1. BaSrNiO$_{4}$ (space group I4mm): HSE06 hybrid DFT calculated E$_{gap}$ 0.0 eV
2. Sr$_{3}$CdF$_{8}$ (space group I4/mmm): r2SCAN meta-GGA electron effective mass for density of states calculations 0.61 m₀, effective density of states for electrons at T = 300 K 1.2e+19 cm^-3, energy separation between the two lowest conduction bands 2.73 eV, hole effective mass m$_{p}$* 5.3 m₀, density of states effective mass of holes 16 m₀, N$_{v}$ at 300 K 1.5e+21 cm^-3
3. TmNiAl$_{4}$ (space group Cmcm): r2SCAN meta-GGA real relative permittivity (n² − k²) at 633 nm 0.94, imaginary part of the dielectric constant at a wavelength of 633 nm 25
4. LiScPdAl (space group F-43m): r2SCAN meta-GGA first-neighbor distance r(Li–Al) 2.75 Å, first-neighbor distance r(Li–Sc) 2.75 Å, first-neighbor distance r(Sc–Pd) 2.75 Å
5. CoW$_{2}$Cl$_{10}$ (space group Cc): r2SCAN+U+rVV10 stiffness coefficient c$_{46}$ 1.5 GPa
6. SrCr$_{2}$(SeO$_{3}$)$_{4}$ (space group P2/m): r2SCAN+U Weiss temperature θ$_{W}$ -22 K
7. ScPd$_{5}$Al$_{4}$ (space group P4/mmm): r2SCAN meta-GGA partial DOS of Sc 3d states at E$_{F}$ per eV and Sc atom 0.82, partial DOS of Pd 4d states at E$_{F}$ per eV and Pd atom 0.23, partial DOS of Al 3p states at E$_{F}$ per eV and Al atom 0.31
8. WPd3Pt4 (space group I4/mmm): r2SCAN meta-GGA reflectance at 450 nm 64 %, reflectance at 550 nm 64 %, reflectance at 633 nm 70 %, reflectance at 650 nm 70 %